Q: What does rSCAN give for CdNaO2 (space group P4/mmm)?
A: The near-Fermi-level density of states (DOS, window half-width ≈ 0.2 eV) is 0.950 states/eV per atom and the mean Fermi speed is 1.987 10⁵ m/s.

Task: estimate the r2SCAN meta-GGA result for Heusler Co2FeGe (space group Fm-3m) (remark: doubtful).
Answer: near-Fermi-level density of states (DOS, window half-width ≈ 0.2 eV) 0.153 states/eV per atom and spin polarization near E_F 98.67 %

Q: What does r2SCAN meta-GGA give for Cu3HgC (space group Pm-3m) (+2.4% biaxial strain in the (001) plane, other dimensions held)?
A: The near-Fermi-level density of states (DOS, window half-width ≈ 0.2 eV) is 0.309 states/eV per atom.

Q: What does DFT-LDA give for B2 TiPd?
A: The near-Fermi-level density of states (DOS, window half-width ≈ 0.2 eV) is 1.549 states/eV per atom and the mean Fermi speed is 3.590 10⁵ m/s.

Task: estimate the DFT (PBEsol) result for HfVN2 (space group P4/mmm).
Answer: near-Fermi-level density of states (DOS, window half-width ≈ 0.2 eV) 0.722 states/eV per atom and mean Fermi speed 4.298 10⁵ m/s

Q: What does DFT (PBEsol) give for Hf2NbSe6 (space group Immm)?
A: The near-Fermi-level density of states (DOS, window half-width ≈ 0.2 eV) is 0.795 states/eV per atom.

Q: What does r2SCAN+rVV10 give for GeSi2C2 (space group R3m)?
A: The near-Fermi-level density of states (DOS, window half-width ≈ 0.2 eV) is 0.173 states/eV per atom.

Q: What does vdW-DF-cx give for MgAg6 (space group I4/mmm) (+1% uniaxial deformation along [100], cell otherwise fixed)?
A: The near-Fermi-level density of states (DOS, window half-width ≈ 0.2 eV) is 0.283 states/eV per atom, the strain energy is 0.616 meV atom⁻¹ and the uniaxial tensile stress (negative in compression) is 1.155 GPa.

Task: estimate the r2SCAN+D3(BJ) result for NbSnS4 (space group P-3m1).
Answer: near-Fermi-level density of states (DOS, window half-width ≈ 0.2 eV) 0.372 states/eV per atom

Q: What does PBE+D3(BJ) give for SnMoS2Se2 (space group P3m1) ((0001) biaxial strain, ε = -1.6%)?
A: The near-Fermi-level density of states (DOS, window half-width ≈ 0.2 eV) is 0.287 states/eV per atom.

Q: What does DFT (PBEsol) give for PbRuO3 (space group I4/mcm)?
A: The near-Fermi-level density of states (DOS, window half-width ≈ 0.2 eV) is 0.617 states/eV per atom, the spin polarization near E_F is -35.40 % and the largest on-site spin moment is 0.704 Bohr magnetons.

Q: What does DFT-LDA give for TiSeTe (space group P3m1)?
A: The near-Fermi-level density of states (DOS, window half-width ≈ 0.2 eV) is 0.432 states/eV per atom and the mean Fermi speed is 3.815 10⁵ m/s.

Task: estimate the DFT (PBE) result for Al2CS (space group R-3m) (+1% axial strain in the [1-100] direction).
Answer: near-Fermi-level density of states (DOS, window half-width ≈ 0.2 eV) 0.036 states/eV per atom, strain energy 1.184 meV atom⁻¹ and uniaxial tensile stress (negative in compression) 3.144 GPa

Task: estimate the DFT (PBEsol) result for ordered ReSe0.5Te1.5 (space group P3m1).
Answer: near-Fermi-level density of states (DOS, window half-width ≈ 0.2 eV) 0.907 states/eV per atom, spin polarization near E_F 15.74 % and largest on-site spin moment 0.542 Bohr magnetons

Task: estimate the r2SCAN meta-GGA result for TiNi2Cu (space group Fm-3m).
Answer: near-Fermi-level density of states (DOS, window half-width ≈ 0.2 eV) 0.869 states/eV per atom and mean Fermi speed 3.519 10⁵ m/s

Task: estimate the r2SCAN meta-GGA result for Ni3Fe (space group R-3m) ((11-20) biaxial strain, ε = +1%).
Answer: near-Fermi-level density of states (DOS, window half-width ≈ 0.2 eV) 0.913 states/eV per atom, mean Fermi speed 3.518 10⁵ m/s, spin polarization near E_F -69.78 % and largest on-site spin moment 2.818 Bohr magnetons
Experiment gives unstrained Ni3Fe (phase not stated) an ordered moment of 2.97 μB (for Fe, ordered alloy, order about 0.9 assumed, neutron diffraction).

Q: What does DFT (PBEsol) give for SnCd2Se2Te (space group P3m1) (at 1.5 GPa)?
A: The near-Fermi-level density of states (DOS, window half-width ≈ 0.2 eV) is 0.149 states/eV per atom.

Task: estimate the DFT-LDA result for Hf3TiCN3 (space group I4mm).
Answer: near-Fermi-level density of states (DOS, window half-width ≈ 0.2 eV) 0.306 states/eV per atom

Task: estimate the WC result for tetragonal dimolybdenum boride (space group I4/mcm) ((001) biaxial strain, ε = +1%).
Answer: near-Fermi-level density of states (DOS, window half-width ≈ 0.2 eV) 0.746 states/eV per atom

Task: estimate the WC result for TaW2Mo (space group P2/m).
Answer: near-Fermi-level density of states (DOS, window half-width ≈ 0.2 eV) 0.380 states/eV per atom and mean Fermi speed 7.763 10⁵ m/s

Task: estimate the DFT (PBE) result for Zr3TaAl2C2 (space group P3m1) (-1.5% axial strain in the [0001] direction).
Answer: near-Fermi-level density of states (DOS, window half-width ≈ 0.2 eV) 0.362 states/eV per atom, strain energy 2.298 meV atom⁻¹ and uniaxial tensile stress (negative in compression) -2.921 GPa

Task: estimate the DFT (PBE) result for Pt7Li (space group Fm-3m).
Answer: near-Fermi-level density of states (DOS, window half-width ≈ 0.2 eV) 1.159 states/eV per atom

Task: estimate the DFT (PBEsol) result for TiNbCAs (space group R3m).
Answer: near-Fermi-level density of states (DOS, window half-width ≈ 0.2 eV) 0.372 states/eV per atom, mean Fermi speed 2.977 10⁵ m/s, free-carrier plasma energy averaged over all directions 2.776 eV, Drude plasma frequency for light polarized in the basal plane 3.208 eV, c-axis unscreened plasma energy 1.593 eV and mean ρ_0 × λ over crystal directions 25.59 10⁻¹⁶ Ω m²

Task: estimate the DFT (PBEsol) result for Ti4Cu5Ni (space group P4/mmm) (at the lattice parameters of Ti4Co5Ni) (remark: doubtful).
Answer: near-Fermi-level density of states (DOS, window half-width ≈ 0.2 eV) 1.002 states/eV per atom and largest on-site spin moment 0.464 Bohr magnetons

Q: What does r2SCAN meta-GGA give for L12 NbZn3 (space group Pm-3m)?
A: The near-Fermi-level density of states (DOS, window half-width ≈ 0.2 eV) is 0.329 states/eV per atom and the mean Fermi speed is 5.715 10⁵ m/s.

Q: What does PW91 give for TiCoGe2Si2 (space group R3m)?
A: The near-Fermi-level density of states (DOS, window half-width ≈ 0.2 eV) is 0.386 states/eV per atom.

Q: What does DFT (PBE) give for EuZnAlP2 (space group P21/m) (+2.25% uniaxial deformation along [010], cell otherwise fixed) (remark: doubtful)?
A: The near-Fermi-level density of states (DOS, window half-width ≈ 0.2 eV) is 0.306 states/eV per atom, the spin polarization near E_F is 19.18 % and the strain energy is 2.881 meV atom⁻¹.

Task: estimate the optB86b-vdW result for MnVAsP (space group P3m1).
Answer: near-Fermi-level density of states (DOS, window half-width ≈ 0.2 eV) 0.730 states/eV per atom, mean Fermi speed 2.239 10⁵ m/s, spin polarization near E_F -2.39 % and largest on-site spin moment 1.823 Bohr magnetons

Q: What does DFT (PBEsol) give for TiPtSi2 (space group P21/m) (+0.75% biaxial strain in the (001) plane)?
A: The near-Fermi-level density of states (DOS, window half-width ≈ 0.2 eV) is 0.325 states/eV per atom, the strain energy is 1.190 meV atom⁻¹ and the average in-plane stress (tensile positive) is 1.721 GPa.

Q: What does DFT-LDA give for TaNbP2 (space group Pmm2) (+1.6% uniaxial strain along [010])?
A: The near-Fermi-level density of states (DOS, window half-width ≈ 0.2 eV) is 0.172 states/eV per atom.

Q: What does PBE+D3(BJ) give for cadmium tin nitride (space group R3m)?
A: The near-Fermi-level density of states (DOS, window half-width ≈ 0.2 eV) is 0.168 states/eV per atom and the mean Fermi speed is 1.861 10⁵ m/s.

Q: What does revPBE give for RhCo2Ag (space group P3m1)?
A: The near-Fermi-level density of states (DOS, window half-width ≈ 0.2 eV) is 0.784 states/eV per atom, the mean Fermi speed is 3.762 10⁵ m/s, the spin polarization near E_F is -35.44 % and the largest on-site spin moment is 1.873 Bohr magnetons.